[r²SCAN] Cu2Pt6Zn (space group No. 69), at the lattice parameters of Au6Cu2Zn: DOS within ~0.2 eV of E_F = 0.976 states/eV per atom, G_H = 37.39 GPa, Hill Young's modulus E_H = 101.8 GPa, ν_H = 0.361, longitudinal wave velocity of the polycrystalline aggregate = 3.288 km s⁻¹, S-wave velocity of the polycrystalline material = 1.532 km s⁻¹
[PET-OMat-S (machine-learned potential)] Al2FeIr2MnTi2 (space group No. 115) (remark: without LO-TO splitting): highest-frequency Γ mode without LO–TO splitting = 377 cm⁻¹